Within ωB97M(2) with measured sublimation enthalpies and rev-vdW-DF2's formation energy of the solid, the reaction Sc(MeCp)3(g) + 3 Al(CH3)3(g) → Al3Sc(s) + 3 cyclo[C(CH2)CHCHCHCH](g) + 9/2 C2H4(g) + 6 H2(g) (remark: the same calculation in ωB97M-V missed its lab check) is found to have a 298 K reaction enthalpy of 10.14 eV.
the reaction Rh(hfac)(CO)2(g) + Zn(C2H5)2(g) → Rh(s) + Zn(C2H5)(hfac)(g) + 1/2 C2H4(g) + 1/2 C2H6(g) + 2 CO(g) (hfac: hexafluoroacetylacetonate) was studied in ωB97M-V with measured sublimation enthalpies (remark: this method missed its lab check), where its 298 K reaction enthalpy equals -0.80 eV.
the reaction Ru(CH2CHCHCH2)(CO)3(g) + 3 CH3OH(g) → Ru(s) + CH2CHCHCH2(g) + 6 HCHO(g) was studied in ωB97M-V with measured sublimation enthalpies (remark: this method missed its lab check), where its 298 K reaction enthalpy equals 4.25 eV.
Within ωB97M(2) with measured sublimation enthalpies and rev-vdW-DF2's formation energy of the solid, the reaction 1/2 [Cu(iPr-amd)]2(g) + 2 Al(C2H5)3(g) → CuAl(s) + Al(iPr-amd)(C2H5)2(g) + 4 C2H4(g) + 2 H2(g) (iPr-amd: N,N'-diisopropylacetamidinate) (remark: the same calculation in ωB97M-V missed its lab check) is found to have a 298 K reaction enthalpy of 1.14 eV.
Within ωB97M-V with measured sublimation enthalpies and rev-vdW-DF2's formation energy of the solid, the reaction Ta(CH3O)5(g) + 4 [AlCl3]2(g) + 7 H2(g) → Al3Ta(s) + 5 Al(CH3O)Cl2(g) + 14 HCl(g) (remark: this method missed its lab check) is found to have a 298 K reaction enthalpy of 17.97 eV.
the reaction Mo(PhEt)2(g) + 16 O2(g) → Mo(s) + 16 CO2(g) + 10 H2(g) (PhEt: ethylbenzene) was studied in ωB97M(2) with measured sublimation enthalpies (remark: the same calculation in ωB97M-V missed its lab check), where its 298 K reaction enthalpy equals -65.71 eV.
the reaction 2 Co(CO)3(NO)(g) + 9 AlH(CH3)2(g) → Co2Al9(s) + 2 HCN(g) + 8 CO(g) + 19/2 H2(g) + 14 CH3(g) was studied in ωB97M(2) with measured sublimation enthalpies and rev-vdW-DF2's formation energy of the solid (remark: the same calculation in ωB97M-V missed its lab check), where its 298 K reaction enthalpy equals 25.47 eV.
the reaction IrH(PF3)4(g) + 23/3 NH3(g) → Ir(s) + 23/6 N2(g) + 4 PH3(g) + 12 HF(g) was studied in ωB97M(2) with measured sublimation enthalpies (remark: the same calculation in ωB97M-V missed its lab check), where its 298 K reaction enthalpy equals 12.65 eV.
the reaction 5/2 [Al(N(CH3)2)3]2(g) + TaCl5(g) → Ta(s) + 5 Al(N(CH3)2)2Cl(g) + 5 CH3NCH2(g) + 5/2 H2(g) was studied in ωB97M-V with measured sublimation enthalpies (remark: this method missed its lab check), where its 298 K reaction enthalpy equals 9.69 eV.
Within ωB97M-V with measured sublimation enthalpies and rev-vdW-DF2's formation energy of the solid, the reaction Rh(CH2CHCH2)3(g) + AlI3(g) + 3/2 H2(g) → RhAl(s) + 3 CH3CHCH2(g) + 3/2 I2(g) (remark: this method missed its lab check) is found to have a 298 K reaction enthalpy of -1.60 eV.
Within ωB97M-V with measured sublimation enthalpies and rev-vdW-DF2's formation energy of the solid, the overall reaction TiBr4(g) + 6 SiHCl3(g) = TiSi2(s) + 4 SiCl4(g) + 4 HBr(g) + 2 HCl(g) (remark: this method missed its lab check) is found to have a 298 K reaction enthalpy of 3.44 eV.
Within ωB97M(2) with measured sublimation enthalpies, the overall reaction NbF5(g) + (5/3) SiH3CH3(g) → Nb(s) + (5/3) SiF3CH3(g) + (5/2) H2(g) (remark: the same calculation in ωB97M-V missed its lab check) is found to have a 298 K reaction enthalpy of -3.07 eV.
the reaction Ir(EtCp)(cod)(g) + SiHCl3(g) + 7/2 H2(g) → IrSi(s) + cyclo[C(CHCH3)CHCHCHCH](g) + 2 C2H4(g) + C2H2(g) + 2 CH4(g) + 3 HCl(g) (cod: 1,5-cyclooctadiene) was studied in ωB97M(2) with measured sublimation enthalpies and rev-vdW-DF2's formation energy of the solid (remark: the same calculation in ωB97M-V missed its lab check), where its 298 K reaction enthalpy equals 3.99 eV.
the reaction Ti(N(CH3)2)3Cp(g) + 4 Al(CH3)3(g) + 9/2 H2(g) → Al3Ti(s) + AlCp(g) + 3 CH3NCH2(g) + 12 CH4(g) was studied in ωB97M(2) with measured sublimation enthalpies and rev-vdW-DF2's formation energy of the solid (remark: the same calculation in ωB97M-V missed its lab check), where its 298 K reaction enthalpy equals -2.52 eV.
the reaction Co(CO)3(NO)(g) + 9/2 SiH2Cl2(g) → CoSi2(s) + 5/2 SiCl2(g) + 3 CO(g) + 4 HCl(g) + NH3(g) + H2O(g) was studied in ωB97M(2) with measured sublimation enthalpies and rev-vdW-DF2's formation energy of the solid (remark: the same calculation in ωB97M-V missed its lab check), where its 298 K reaction enthalpy equals 5.52 eV.
Within CCSD(T) with measured sublimation enthalpies and rev-vdW-DF2's formation energy of the solid, the overall reaction Ni(CH2CHCH2)2(g) + 6 SiH2I2(g) = NiSi2(s) + 4 SiHI3(g) + 2 CH3CHCH2(g) + 3 H2(g) is found to have a 298 K reaction enthalpy of -3.02 eV.
the reaction Al(CH3CH(CH2)CH3)3(g) + RuO4(g) → RuAl(s) + 3/2 CH3CH(CH3)CH3(g) + 3/2 CH3C(CH2)CH3(g) + 2 O2(g) was studied in CCSD(T) with measured sublimation enthalpies and rev-vdW-DF2's formation energy of the solid, where its 298 K reaction enthalpy equals 0.96 eV.
Within ωB97M(2) with measured sublimation enthalpies and rev-vdW-DF2's formation energy of the solid, the reaction MoO2Cl2(g) + 4 SiHCl3(g) + 3 H2(g) → MoSi2(s) + 2 SiCl3OH(g) + 8 HCl(g) (remark: the same calculation in ωB97M-V missed its lab check) is found to have a 298 K reaction enthalpy of 0.85 eV.
the reaction Pt(CH2CHCH2)2(gas) + 1/2 Si2H6(gas) ⟶ PtSi(solid) + 2 CH3CHCH2(gas) + 1/2 H2(gas) was studied in ωB97M(2) with measured sublimation enthalpies and rev-vdW-DF2's formation energy of the solid (remark: the same calculation in ωB97M-V missed its lab check), where its 298 K reaction enthalpy equals -3.43 eV.
the reaction 3 Ni(CH2CHCH2)2(g) + SiH4(g) → Ni3Si(s) + 5 CH3CHCH2(g) + CH2CCH2(g) was studied in ωB97M(2) with measured sublimation enthalpies and rev-vdW-DF2's formation energy of the solid (remark: the same calculation in ωB97M-V missed its lab check), where its 298 K reaction enthalpy equals -1.68 eV.
the reaction Al(C2H5)3(g) + Ni(CO)4(g) → NiAl(s) + 3 C2H4(g) + 4 CO(g) + 3/2 H2(g) was studied in ωB97M(2) with measured sublimation enthalpies and rev-vdW-DF2's formation energy of the solid (remark: the same calculation in ωB97M-V missed its lab check), where its 298 K reaction enthalpy equals 5.21 eV.
Within ωB97M-V with measured sublimation enthalpies and rev-vdW-DF2's formation energy of the solid, the reaction NbCp(CO)4(g) + 2 SiH4(g) → NbSi2(s) + 5/2 C2H2(g) + 4 CO(g) + 4 H2(g) (remark: this method missed its lab check) is found to have a 298 K reaction enthalpy of 4.68 eV.
the reaction 2 Al(CH3CH(CH2)CH3)3(g) + IrCp(CO)2(g) → IrAl(s) + AlCp(g) + 6 CH3C(CH2)CH3(g) + 2 CO(g) + 3 H2(g) was studied in CCSD(T) with measured sublimation enthalpies and rev-vdW-DF2's formation energy of the solid, where its 298 K reaction enthalpy equals 3.62 eV.
the reaction WOCl4(g) + 4 SiH2Cl2(g) → WSi2(s) + SiCl4(g) + SiCl3OH(g) + H2(g) + 5 HCl(g) was studied in ωB97M-V with measured sublimation enthalpies and rev-vdW-DF2's formation energy of the solid (remark: this method missed its lab check), where its 298 K reaction enthalpy equals -1.38 eV.